DFT results

Cs2HgO2 (#139) by r²SCAN => average electron effective mass 0.99 m0
PtSi2As2 (#59) by r²SCAN => ε_s 14
CdHfO3 (cadmium hafnate) (#62), temperature: 300 by Boltzmann equation in PET-MAD, on a structure that the potential relaxed and DFT didn't => average phonon thermal conductivity at 300 K from Boltzmann transport with an ML potential 4.10 W/m-K, phonon thermal conductivity in the direction of highest conductivity at 300 K from Boltzmann transport calculations with an ML potential 4.72 W/m-K, MLIP-BTE phonon thermal conductivity at 300 K, minimised over all directions 3.57 W/m-K, lattice thermal conductivity anisotropy ratio κ_max/κ_min at 300 K (BTE, machine-learned potential) 1.32, average lattice thermal conductivity without isotope scattering at 300 K from the Boltzmann transport equation with a machine-learned interatomic potential 4.12 W/m-K, mean relative phonon linewidth at 300 K (BTE, machine-learning potential) 2.8 %
TlLaTeO6 (P312) by r2SCAN, averaged at 300 K => avg. m_h* 5.84 m0
AgZnF3 (#221) by r²SCAN => E_form -2.0 eV/atom
MgInGaO4 (#160) by r²SCAN => net magnetization 0.0 μB per atom
BaPdSb (#194) by r²SCAN => E_form -1.0 eV/atom
half-Heusler LiCdSb by r²SCAN => rigidity modulus 25.6 GPa, Young's modulus 63.3 GPa